Calculated properties

## MgV2O4 (magnesium vanadium oxide) (I41/a)
r²SCAN+U results
bulk modulus B: 176 GPa

## Sr3SbI3 (I4132), (100) face
DFT (r2SCAN) results
specific surface energy: 0.25 J/m2

## InRe3N6 (P6322), neutral Re vacancy
DFT (r2SCAN) results
remark: unsure
change in total cell magnetization due to one vacancy: 0.00 Bohr magnetons

## Bi2Ru2O7 pyrochlore
DFT-PBEsol results
volume per atom: 12.2 Å^3/atom

## HfMnIr2 (Fm-3m)
DFT (r2SCAN) results
ΔEf: -0.81 eV/atom

## Cs2InAsTe (Pbcm)
hybrid DFT (HSE06) results
computed minimum direct energy gap: 1.92 eV

## Si3As2O9 (I-43m)
DFT (r2SCAN) results
shear modulus μ: 48 GPa
tensile modulus: 126 GPa

## Cu4Ge (copper germanide) (I4/m)
DFT (r2SCAN) results
computed E_gap: 0.00 eV